First-principles data

tetragonal Nb8 Ni1(1 1 0) surface (I4/mmm, tetragonal) (slab thickness = 13.5 Å) was studied in r2SCAN, where its surface energy equals 2.47 J/m². Within PET-OMAD-S (machine-learned potential), hexagonal Ga3 Ru1 Sr2(10-10) surface (P63/mmc, hexagonal) (slab thickness = 5.0 Å) is found to have a surface energy of 0.62 J/m².